{"compound": "gas-phase reaction Hf(NiPr2)(OMe)3 → HfH(OMe)3 + iPrN=CMe2", "method": "transition-state theory on PBE0-D3(BJ)", "remark": "not checked against measurements; the saddle lies below the separated products", "base-10 logarithm of the high-pressure limiting rate constant (in s⁻¹) at 200 °C": -5.8, "base-10 logarithm of the high-pressure limiting rate constant (in s⁻¹) at 300 °C": -2.5, "base-10 logarithm of the high-pressure limiting rate constant (in s⁻¹) at 400 °C": -0.1}
{"compound": "gas-phase reaction AlMe2(OEt) → AlMe2(OH) + C2H4", "method": "transition-state theory on ωB97M(2)//PBE0-D3(BJ)", "remark": "not checked against measurements", "base-10 logarithm of the high-pressure limiting rate constant (in s⁻¹) at 200 °C": -16.6, "base-10 logarithm of the high-pressure limiting rate constant (in s⁻¹) at 300 °C": -11.3, "base-10 logarithm of the high-pressure limiting rate constant (in s⁻¹) at 400 °C": -7.6}
{"compound": "the gas-phase reaction BMe2(NHEt) → BMe2(NH2) + C2H4", "method": "transition-state theory on CCSD(T)//PBE0-D3(BJ)", "remark": "not checked against measurements", "base-10 logarithm of the high-pressure limiting rate constant (in s⁻¹) at 200 °C": -26.2, "base-10 logarithm of the high-pressure limiting rate constant (in s⁻¹) at 300 °C": -19.3, "base-10 logarithm of the high-pressure limiting rate constant (in s⁻¹) at 400 °C": -14.4}
{"compound": "gas-phase reaction SiH3(CH2tBu) → SiH2 + neopentane", "method": "transition-state theory on PBE0-D3(BJ)", "remark": "not checked against measurements", "base-10 logarithm of the high-pressure limiting rate constant (in s⁻¹) at 200 °C": -17.1, "base-10 logarithm of the high-pressure limiting rate constant (in s⁻¹) at 300 °C": -11.7, "base-10 logarithm of the high-pressure limiting rate constant (in s⁻¹) at 400 °C": -7.9}
{"compound": "gas-phase reaction TaF4(NMe2) → TaHF4 + MeN=CH2", "method": "transition-state theory on PBE0-D3(BJ)", "remark": "not checked against measurements; the saddle lies below the separated products", "base-10 logarithm of the high-pressure limiting rate constant (in s⁻¹) at 200 °C": -8.4, "base-10 logarithm of the high-pressure limiting rate constant (in s⁻¹) at 300 °C": -4.7, "base-10 logarithm of the high-pressure limiting rate constant (in s⁻¹) at 400 °C": -2.0}
{"compound": "gas-phase reaction AlMe2(StBu) → AlMe2(SH) + Me2C=CH2", "method": "transition-state theory on PBE0-D3(BJ)", "remark": "not checked against measurements", "base-10 logarithm of the high-pressure limiting rate constant (in s⁻¹) at 200 °C": -9.9, "base-10 logarithm of the high-pressure limiting rate constant (in s⁻¹) at 300 °C": -5.6, "base-10 logarithm of the high-pressure limiting rate constant (in s⁻¹) at 400 °C": -2.7}
{"compound": "gas-phase reaction GaH2(NMe2) → GaH + HNMe2", "method": "transition-state theory on CCSD(T)//PBE0-D3(BJ)", "remark": "not checked against measurements", "base-10 logarithm of the high-pressure limiting rate constant (in s⁻¹) at 200 °C": -13.0, "base-10 logarithm of the high-pressure limiting rate constant (in s⁻¹) at 300 °C": -8.3, "base-10 logarithm of the high-pressure limiting rate constant (in s⁻¹) at 400 °C": -5.0}
{"compound": "the gas-phase reaction Si(OiPr)4 → Si(OH)(OiPr)3 + propene", "method": "transition-state theory on PBE0-D3(BJ)", "remark": "not checked against measurements", "base-10 logarithm of the high-pressure limiting rate constant (in s⁻¹) at 200 °C": -12.9, "base-10 logarithm of the high-pressure limiting rate constant (in s⁻¹) at 300 °C": -8.1, "base-10 logarithm of the high-pressure limiting rate constant (in s⁻¹) at 400 °C": -4.7}
{"compound": "gas-phase reaction SnH3(NMe2) → SnH2 + HNMe2", "method": "transition-state theory on CCSD(T)//PBE0-D3(BJ)", "remark": "not checked against measurements", "base-10 logarithm of the high-pressure limiting rate constant (in s⁻¹) at 200 °C": -6.9, "base-10 logarithm of the high-pressure limiting rate constant (in s⁻¹) at 300 °C": -3.4, "base-10 logarithm of the high-pressure limiting rate constant (in s⁻¹) at 400 °C": -0.9}
{"compound": "gas-phase reaction Mo(NEtMe)6 → Mo(NHMe)(NEtMe)5 + C2H4", "method": "transition-state theory on ωB97M(2)//PBE0-D3(BJ)", "remark": "not checked against measurements; far from the other functionals", "base-10 logarithm of the high-pressure limiting rate constant (in s⁻¹) at 200 °C": -20.2, "base-10 logarithm of the high-pressure limiting rate constant (in s⁻¹) at 300 °C": -14.2, "base-10 logarithm of the high-pressure limiting rate constant (in s⁻¹) at 400 °C": -10.0}
{"compound": "gas-phase reaction Si(vinyl)4 → SiH(vinyl)3 + C2H2", "method": "transition-state theory on ωB97M-V//PBE0-D3(BJ)", "remark": "not checked against measurements", "base-10 logarithm of the high-pressure limiting rate constant (in s⁻¹) at 200 °C": -27.9, "base-10 logarithm of the high-pressure limiting rate constant (in s⁻¹) at 300 °C": -20.6, "base-10 logarithm of the high-pressure limiting rate constant (in s⁻¹) at 400 °C": -15.5}
{"compound": "the gas-phase reaction Ba(OiPr)2 → Ba(OH)(OiPr) + propene", "method": "transition-state theory on PBE0-D3(BJ)", "remark": "not checked against measurements", "base-10 logarithm of the high-pressure limiting rate constant (in s⁻¹) at 200 °C": -14.4, "base-10 logarithm of the high-pressure limiting rate constant (in s⁻¹) at 300 °C": -9.5, "base-10 logarithm of the high-pressure limiting rate constant (in s⁻¹) at 400 °C": -6.1}